Calculated properties

crystal & space group & method & result \\
\hline
KBaBi2O6 & No. 225 & r²SCAN & majority-minus-minority spin polarisation of the current 0.0 %; ω_p,min over all directions 3.93 eV; largest plasma energy ħω_p along any direction 3.93 eV; resistivity scaling figure of merit ρ_0 × λ 36.8 10⁻¹⁶ Ω m²; ρλ along the best axis 36.8 10⁻¹⁶ Ω m²; resistivity × electron MFP, worst axis 36.8 10⁻¹⁶ Ω m² \\
CsPd5SnS2 & No. 123 & r2SCAN+rVV10 & majority-minus-minority spin polarisation of the current 0.0 %; root-mean-square Fermi speed ⟨v_F²⟩^(1/2) 3.22 10⁵ m/s; ω_p,min over all directions 0.74 eV; resistivity scaling figure of merit ρ_0 × λ 30.4 10⁻¹⁶ Ω m²; ρλ along the best axis 21.2 10⁻¹⁶ Ω m²; resistivity × electron MFP, worst axis 215.7 10⁻¹⁶ Ω m² \\